- SnN7H16Se3 in P-1, triclinic, 119Sn nuclear gamma resonance (NGR) spectrum: r2SCAN+rVV10 isomeric shift of Sn referred to CaSnO3 or SnO2 1.56 mm/s, tin quadrupole splitting Δ 1.15 mm/s, principal EFG component V_zz at the Sn site -12.5 ×10²¹ V/m², η_Q(Sn) 0.83
- alpha-NbO5P: r²SCAN m_e* (∥ ab) 2.0 m_e, electron effective mass along the c axis 7.8 m_e
- Ba6SbPo2I3 in C2/m, monoclinic: r2SCAN+rVV10 density of states at the Fermi level 0.37 per eV per atom
- Ir3TiSc2 in Cmmm, orthorhombic: r²SCAN ε_1 at 633 nm 0.06, ε_2 at 633 nm 19
- NdTaO4 in P21/c: r²SCAN ⟨V_Bader⟩(Nd) 16.2 Å³, ⟨V_Bader⟩(Ta) 9.1 Å³, ⟨V_Bader⟩(O) 13.5 Å³
- CuPdRhHf in Pmmm, orthorhombic: r²SCAN elastic shear modulus 87.6 GPa, tensile modulus 229 GPa, Poisson's ratio 0.31, ρ 12.6 g/cm^3, bulk modulus 195 GPa, A^U 0.38
- AlZn4Ag7 in C2/m, monoclinic: r²SCAN stiffness coefficient c46 -15.4 GPa
- C12H10N2O3 in P-1, triclinic: r2SCAN+rVV10 ⟨V_Bader⟩(C) 10.1 Å³, ⟨V_Bader⟩(H) 6.1 Å³, ⟨V_Bader⟩(O) 16.8 Å³, ⟨V_Bader⟩(N) 9.1 Å³
- ScZnIn2 in Cmcm: r²SCAN V/N 20.5 Å³ per atom
- AuAgBa2As2 in P-6m2, hexagonal: r2SCAN+rVV10 Ba 5p orbital occupancy per atom 6.0, centre of gravity of the occupied Ba 5p states with respect to the Fermi energy -13.90 eV, Ag 4d orbital occupancy per atom 9.8, centre of gravity of the occupied Ag 4d states with respect to the Fermi energy -5.25 eV, Au 5d orbital occupancy per atom 9.7, centre of gravity of the occupied Au 5d states with respect to the Fermi energy -4.99 eV
- Hf5Ga3B in P63/mcm: r²SCAN principal EFG component V_zz at the Ga site 5.47 ×10²¹ V/m², η_Q(Ga) 0.62, Ga quadrupolar coupling constant C_Q (absolute value) 22.6 MHz, highest pure quadrupole resonance frequency of gallium 12.0 MHz, principal EFG component V_zz at the B site 0.79 ×10²¹ V/m², η_Q(B) 0.00
- KNa2HgF6 in R3: r²SCAN Hg magnetic moment 0.28 μ_B
- HoHSe in P-6m2, hexagonal: r²SCAN compression modulus 92 GPa
- In8PtLa2 in P4/mmm, tetragonal: r²SCAN C_abs/V of a small sphere in water (400–700 nm) 17 μm²/μm³, C_abs/V of a small sphere in water (700–1350 nm) 4.2 μm²/μm³
- Tl2NaCs3F9 in P-3m1, trigonal: r²SCAN formation enthalpy -2.55 eV atom⁻¹
- PtMgBi2O6 in P2_1/c, monoclinic: r²SCAN electron effective mass along a direction 9° from [001] 0.70 m_e, electron m* (∥ b) 0.82 m_e, electron effective mass at 9° from the normal to the bc plane 0.91 m_e
- SnP15 in P-1, triclinic: HSE computed band gap 0.00 eV
- C9H13NO10 in P-1, triclinic: r2SCAN+rVV10 V/N 8.8 Å³ per atom
- BiSnAu2 in Pm, monoclinic: r²SCAN Bi 6s orbital occupancy per atom 1.9, centre of gravity of the occupied Bi 6s states with respect to the Fermi energy -11.01 eV, Bi 6p orbital occupancy per atom 3.2, centre of gravity of the occupied Bi 6p states with respect to the Fermi energy -3.46 eV
- Ti4O7 in C2/m, monoclinic: r2SCAN+U m*_DOS (electrons) 3.4 m_e, conduction-band effective DOS at 300 K 1.6e+20 cm^-3, gap to the next-higher conduction band in the same spin channel 0.11 eV, hole mass 7.2 m_e, m*_DOS,h 14 m_e, 300 K effective density of valence-band states N_V 1.3e+21 cm^-3
- TaI2Br2 in Immm, orthorhombic: r2SCAN+rVV10 shifted to the HSE06 gap static refractive index n(0) 2.47, electronic contribution to the dielectric constant 6.12, refractive index at 589 nm 2.78, double refraction at long wavelengths 0.207, 589 nm birefringence 0.303, threshold energy for direct absorption of 1 per micrometer 2.41 eV
- BiAu5Pd6 in Immm, orthorhombic: r²SCAN formation enthalpy -0.16 eV atom⁻¹
- MgY2N in P6_3/mmc, hexagonal: r²SCAN ε″ (interband, 3 eV) 5.4, ε″ (interband, 5 eV) 5.8
- IrTlIO6 in P312, trigonal: r²SCAN m*_DOS (electrons) 7.2 m_e, conduction-band effective DOS at 300 K 4.8e+20 cm^-3, gap to the next-higher conduction band in the same spin channel 1.40 eV, hole mass 3.6 m_e, m*_DOS,h 3.9 m_e, 300 K effective density of valence-band states N_V 1.9e+20 cm^-3
- GaAu6Ba2Ge in Immm, orthorhombic: r²SCAN average Ba Bader charge 1.43 e, average Au Bader charge -0.66 e, average Ga Bader charge 0.63 e, average Ge Bader charge 0.45 e
- Sc4Mo3 in Cmme: r²SCAN V/N 20.2 Å³ per atom
- Fe3Na7O8 in P-1, triclinic: r2SCAN+U stiffness coefficient c24 -13.3 GPa, stiffness coefficient c25 -1.1 GPa, stiffness coefficient c26 -8.9 GPa, stiffness coefficient c34 0.9 GPa, stiffness coefficient c35 -6.1 GPa, stiffness coefficient c36 1.1 GPa
- anti-PbCl2-type Rb2S: HSE computed E_g^dir 3.12 eV, computed energy gap including spin-orbit interaction 3.12 eV
- VCoMg6O8 in P4/mmm, tetragonal: r²SCAN mean combined spin moment of each Co atom and the polarization it induces 2.79 μ_B, mean combined spin moment of each V atom and the polarization it induces 2.82 μ_B
- NaAgPuCl5 in C2/c: r2SCAN+U depth of the other spin channel's band edge below the valence band maximum 0.84 eV, width of the fully spin-polarized energy window above the CBM 1.45 eV
- ordered GaSb0.5P0.5 in I-42d, tetragonal: r2SCAN shifted to the HSE06 gap n_o(589 nm) 4.03, real part of the refractive index for E ∥ c at 589 nm 4.02
- ScVO8Se2 in P2_1/c, monoclinic: r²SCAN linear pressure coefficient of E_g -41.2 meV/GPa, computed band-gap deformation potential dE_g/d ln V 1.57 eV, computed rate of change of the minimum vertical gap with the natural logarithm of volume 1.53 eV, bulk modulus 38.2 GPa